r2SCAN+rVV10 gives monoclinic C7H9N3S (P2_1/c) an occupation n_2p per C atom of 2.7, a barycentre of the filled part of the C 2p band referenced to the valence band edge Ev of -5.06 eV, an occupation n_1s per H atom of 0.6, a barycentre of the filled part of the H 1s band referenced to the valence band edge Ev of -6.52 eV, an occupation n_2p per N atom of 3.7 and a barycentre of the filled part of the N 2p band referenced to the valence band edge Ev of -5.55 eV. r2SCAN predicts that monoclinic Fe3Sn4 (C2/m) has a volume of 19.1 A^3/atom. r2SCAN gives Ca2Pt4Ge3 (Cmce) a volume of 17.9 A^3/atom. r2SCAN+rVV10 predicts that C16H14Cl2N4OZn (P-1) has a ΔE(VB1–VB2) of 0.22 eV. r2SCAN gives hexagonal Ba2Ga12Pt7 (P-6) a N(EF) with SOC of 0.31 per eV per atom. r2SCAN+rVV10 gives triclinic C14H7N4O12Rb (P-1) a 44 component of the elastic stiffness tensor in Voigt notation of 5.9 GPa, a 55 component of the elastic stiffness tensor in Voigt notation of 6.1 GPa, a 66 component of the elastic stiffness tensor in Voigt notation of 6.0 GPa, a 14 component of the elastic stiffness tensor in Voigt notation of 0.0 GPa, a 15 component of the elastic stiffness tensor in Voigt notation of 1.6 GPa and a 16 component of the elastic stiffness tensor in Voigt notation of -1.4 GPa. r2SCAN+U gives monoclinic CaMn3O14P4 (P2_1/c) a dNN(P–O) of 1.51 Å, a dNN(Mn–O) of 2.14 Å and a dNN(Ca–O) of 2.43 Å. r2SCAN predicts that NaCl-type erbium phosphide has a C_abs/V of a small sphere in water (400–700 nm) of 12 μm²/μm³ and a C_abs/V of a small sphere in water (700–1350 nm) of 4.3 μm²/μm³. r2SCAN gives rhombohedral Cr3MnNb2 (R-3m) a plasma energy of 3.54 eV, a √⟨v_F²⟩ of 3.16 ×10⁵ m/s, a ρ0 × λ of 13.5 ×10⁻¹⁶ Ω m², a smallest principal plasma frequency of 3.31 eV, a plasma frequency along the direction where it is highest of 3.65 eV and a ρλ product along the best axis of 13.2 ×10⁻¹⁶ Ω m². r2SCAN predicts that tetragonal AuMg2Rh (P4/mmm) has a C_abs/V of a small sphere in water (400–700 nm) of 21 μm²/μm³ and a C_abs/V of a small sphere in water (700–1350 nm) of 3.5 μm²/μm³. r2SCAN+U predicts that monoclinic Na3Fe(CO3)(PO4) (sodium iron carbonophosphate) (P2_1/m) has a CB effective mass me* at 19° from the a* direction of 1.5 mₑ, a me* at 19° from c of 1.6 mₑ and an electron effective mass along b of 1.8 mₑ. r2SCAN gives Sr2Ni3Si2 (Pmma) a heat of formation of -0.46 eV atom⁻¹.